Simulation summary

[PBEsol on rescaled r2SCAN geometries] N1 Ta1 [Fm-3m], isolated 0.88 nm thick (100) slab, 4-layer slab: density of states at the Fermi level = 0.403 states/(eV atom)